{"formula": "monoclinic InAlSe3", "sg": "Cm, no. 8", "case": "bands: hse06, direction: fastest, kelvin: 300, field: 100, length: 50, height: 0.8", "xc": "ensemble Monte Carlo (on r2SCAN's valleys corrected by HSE06, with an input set by hand)", "remark": "with an input chosen by hand", "maximum drift velocity of electrons [10⁷ cm/s]": 1.54, "field at which electrons reach 90% of their maximum velocity [kV/cm]": 38, "field at the electrons' peak velocity [kV/cm]": 51, "fall of the electrons' velocity between the field of its maximum and twice that field [%]": 30, "drift velocity of electrons at 100 kV/cm [10⁷ cm/s]": 1.09, "mean energy of electrons at 100 kV/cm [eV]": 0.621}
{"formula": "tetragonal InAlP2", "sg": "P-4m2, no. 115", "case": "bands: hse06, direction: fastest, kelvin: 300, field: 100, length: 50", "xc": "ensemble Monte Carlo (on r2SCAN's valleys corrected by HSE06)", "maximum drift velocity of electrons [10⁷ cm/s]": 1.29, "field at which electrons reach 90% of their maximum velocity [kV/cm]": 47, "fall of the electrons' velocity between the field of its maximum and twice that field [%]": 11, "drift velocity of electrons at 100 kV/cm [10⁷ cm/s]": 1.28, "mean energy of electrons at 100 kV/cm [eV]": 0.212, "mean velocity of electrons over their first 50 nm at 100 kV/cm [10⁷ cm/s]": 1.45}
{"formula": "PbSb2O6-type SrSb2O6", "case": "bands: hse06, direction: fastest, kelvin: 300, field: 300, length: 50", "xc": "ensemble Monte Carlo (on r2SCAN's valleys corrected by HSE06)", "maximum drift velocity of electrons [10⁷ cm/s]": 1.93, "field at which electrons reach 90% of their maximum velocity [kV/cm]": 480, "drift velocity of electrons at 300 kV/cm [10⁷ cm/s]": 1.34, "mean energy of electrons at 300 kV/cm [eV]": 0.084, "mean velocity of electrons over their first 50 nm at 300 kV/cm [10⁷ cm/s]": 1.30, "electron mobility along the field by Monte Carlo [cm²/(V s)]": 88}
{"formula": "tetragonal Zn5GeAs2S4", "sg": "P-4m2, no. 115", "case": "bands: hse06, direction: fastest, kelvin: 300, field: 100, length: 50", "xc": "ensemble Monte Carlo (on r2SCAN's valleys corrected by HSE06)", "maximum drift velocity of electrons [10⁷ cm/s]": 1.53, "field at which electrons reach 90% of their maximum velocity [kV/cm]": 25, "electron mobility along the field by Monte Carlo [cm²/(V s)]": 950}
{"formula": "rhombohedral SrCdSn2O6", "sg": "R3, no. 146", "case": "bands: hse06, direction: fastest, kelvin: 300, field: 300, length: 50", "xc": "ensemble Monte Carlo (on r2SCAN's valleys corrected by HSE06)", "maximum drift velocity of electrons [10⁷ cm/s]": 2.44, "field at which electrons reach 90% of their maximum velocity [kV/cm]": 280, "drift velocity of electrons at 300 kV/cm [10⁷ cm/s]": 2.32, "mean energy of electrons at 300 kV/cm [eV]": 0.428, "mean velocity of electrons over their first 50 nm at 300 kV/cm [10⁷ cm/s]": 2.14, "electron mobility along the field by Monte Carlo [cm²/(V s)]": 200}
{"formula": "orthorhombic Li2Ge2S5", "sg": "Pmm2, no. 25", "case": "bands: hse06, direction: fastest, kelvin: 300, field: 100, length: 50", "xc": "ensemble Monte Carlo (on r2SCAN's valleys corrected by HSE06)", "maximum drift velocity of electrons [10⁷ cm/s]": 1.86, "drift velocity of electrons at 100 kV/cm [10⁷ cm/s]": 1.25, "mean energy of electrons at 100 kV/cm [eV]": 0.060, "mean velocity of electrons over their first 50 nm at 100 kV/cm [10⁷ cm/s]": 1.19}
{"formula": "monoclinic Cd5P2I4", "sg": "Cm, no. 8", "case": "bands: hse06, direction: fastest, kelvin: 300, field: 100, length: 50", "xc": "ensemble Monte Carlo (on r2SCAN's valleys corrected by HSE06)", "maximum drift velocity of electrons [10⁷ cm/s]": 1.18, "field at which electrons reach 90% of their maximum velocity [kV/cm]": 30, "field at the electrons' peak velocity [kV/cm]": 38, "fall of the electrons' velocity between the field of its maximum and twice that field [%]": 33, "drift velocity of electrons at 100 kV/cm [10⁷ cm/s]": 0.65, "mean energy of electrons at 100 kV/cm [eV]": 0.803}
{"formula": "tetragonal MgCdSn2P4", "sg": "I-4, no. 82", "case": "bands: hse06, direction: fastest, kelvin: 300, field: 100, length: 50, height: 0.53", "xc": "ensemble Monte Carlo (on r2SCAN's valleys corrected by HSE06, with an input set by hand)", "remark": "with an input chosen by hand", "maximum drift velocity of electrons [10⁷ cm/s]": 1.94, "field at which electrons reach 90% of their maximum velocity [kV/cm]": 13, "field at the electrons' peak velocity [kV/cm]": 19, "fall of the electrons' velocity between the field of its maximum and twice that field [%]": 29, "drift velocity of electrons at 100 kV/cm [10⁷ cm/s]": 0.78, "mean energy of electrons at 100 kV/cm [eV]": 0.606}
{"formula": "rhombohedral Si2S3", "sg": "R-3, no. 148", "case": "bands: hse06, direction: fastest, kelvin: 300, field: 20, length: 50", "xc": "ensemble Monte Carlo (on r2SCAN's valleys corrected by HSE06)", "maximum drift velocity of electrons [10⁷ cm/s]": 0.63, "field at which electrons reach 90% of their maximum velocity [kV/cm]": 340, "fall of the electrons' velocity between the field of its maximum and twice that field [%]": 9, "drift velocity of electrons at 20 kV/cm [10⁷ cm/s]": 0.08, "mean energy of electrons at 20 kV/cm [eV]": 0.043, "mean velocity of electrons over their first 50 nm at 20 kV/cm [10⁷ cm/s]": 0.08}
{"formula": "Ca6As2Se3", "sg": "C2/m", "case": "bands: hse06, direction: fastest, kelvin: 300, field: 100, length: 50", "xc": "ensemble Monte Carlo (on r2SCAN's valleys corrected by HSE06)", "maximum drift velocity of electrons [10⁷ cm/s]": 1.00, "field at which electrons reach 90% of their maximum velocity [kV/cm]": 76, "drift velocity of electrons at 100 kV/cm [10⁷ cm/s]": 0.99, "mean energy of electrons at 100 kV/cm [eV]": 0.128, "mean velocity of electrons over their first 50 nm at 100 kV/cm [10⁷ cm/s]": 1.01, "electron mobility along the field by Monte Carlo [cm²/(V s)]": 190}
{"formula": "orthorhombic ZnInAlS4", "sg": "Imma, no. 74", "case": "bands: hse06, direction: fastest, kelvin: 300, field: 100, length: 50", "xc": "ensemble Monte Carlo (on r2SCAN's valleys corrected by HSE06)", "maximum drift velocity of electrons [10⁷ cm/s]": 1.26, "field at which electrons reach 90% of their maximum velocity [kV/cm]": 110, "fall of the electrons' velocity between the field of its maximum and twice that field [%]": 17, "drift velocity of electrons at 100 kV/cm [10⁷ cm/s]": 1.07, "mean energy of electrons at 100 kV/cm [eV]": 0.081, "mean velocity of electrons over their first 50 nm at 100 kV/cm [10⁷ cm/s]": 1.03}
{"formula": "monoclinic PbSn3O8", "sg": "P2/m, no. 10", "case": "bands: hse06, direction: fastest, kelvin: 300, field: 300, length: 50, deformation: 0.9", "xc": "ensemble Monte Carlo (on r2SCAN's valleys corrected by HSE06, with an input set by hand)", "remark": "with an input chosen by hand", "maximum drift velocity of electrons [10⁷ cm/s]": 2.86, "field at which electrons reach 90% of their maximum velocity [kV/cm]": 180, "drift velocity of electrons at 300 kV/cm [10⁷ cm/s]": 2.79, "mean energy of electrons at 300 kV/cm [eV]": 0.843, "mean velocity of electrons over their first 50 nm at 300 kV/cm [10⁷ cm/s]": 3.18, "electron mobility along the field by Monte Carlo [cm²/(V s)]": 440}